Simulation summary

With r²SCAN, we obtain for Rh3Ga2Al in P4/mmm a mean interband ε2 from 800 to 2500 nm of 19. Calculations on V2MoZn in P4/mmm, tetragonal with r²SCAN yield a mean interband ε2 from 800 to 2500 nm of 46. Calculations on La2ScSnC in P4/mmm, tetragonal with r²SCAN yield a mean interband ε2 from 800 to 2500 nm of 18. Calculations on Y6GeSi2Se3 in C2/m with r²SCAN yield a mean interband ε2 from 800 to 2500 nm of 13. With r²SCAN, we obtain for Ta5Cu4Si4 in I4/m, tetragonal a mean interband ε2 from 800 to 2500 nm of 36. Calculations on ScNbSi2 in P2/c, monoclinic with r²SCAN yield a mean interband ε2 from 800 to 2500 nm of 38. Calculations on PrNiGe in Pnma, orthorhombic with r²SCAN yield a mean interband ε2 from 800 to 2500 nm of 22. Calculations on Y8Ga3Te4Se in R-3m, rhombohedral with r2SCAN+rVV10 yield a mean interband ε2 from 800 to 2500 nm of 21. With r2SCAN+rVV10, we obtain for Ge2Te3 in R-3m, rhombohedral a mean interband ε2 from 800 to 2500 nm of 26. With r²SCAN, we obtain for Sr2Pd5Cu2Sb in P4/mbm, tetragonal a mean interband ε2 from 800 to 2500 nm of 24. With r²SCAN, we obtain for CaCo3B2 in P6/mmm, hexagonal a mean interband ε2 from 800 to 2500 nm of 27. With r²SCAN, we obtain for NbNi3Pd2 in Cmmm a mean interband ε2 from 800 to 2500 nm of 51. With r²SCAN, we obtain for La2RhPdZn in P21/m a mean interband ε2 from 800 to 2500 nm of 38. Calculations on Rh4Zn2GaGe in P4/mmm with r²SCAN yield a mean interband ε2 from 800 to 2500 nm of 18. With r²SCAN, we obtain for Y3RhIr2In2Sn in Amm2, orthorhombic a mean interband ε2 from 800 to 2500 nm of 36. With r²SCAN, we obtain for CaMg2 in I4/mmm, tetragonal a mean interband ε2 from 800 to 2500 nm of 31. Calculations on TaPd in P4/nmm, tetragonal with r²SCAN yield a mean interband ε2 from 800 to 2500 nm of 23. With r²SCAN, we obtain for Sc4Ni2Pt in R-3m, rhombohedral a mean interband ε2 from 800 to 2500 nm of 37. With r²SCAN, we obtain for ReGa3 in P42/mnm a mean interband ε2 from 800 to 2500 nm of 9.8. With r²SCAN, we obtain for La2Rh4CuP3 in P-4m2 a mean interband ε2 from 800 to 2500 nm of 29. Calculations on CaFeCoC2 in I-4m2 with r²SCAN yield a mean interband ε2 from 800 to 2500 nm of 16. With r²SCAN, we obtain for MgPdPtCu in Pmmm, orthorhombic a mean interband ε2 from 800 to 2500 nm of 18. With r²SCAN, we obtain for Ti3PtN in Cmcm, orthorhombic a mean interband ε2 from 800 to 2500 nm of 41. With r²SCAN, we obtain for La3Ga4Cl in I4/mcm a mean interband ε2 from 800 to 2500 nm of 25.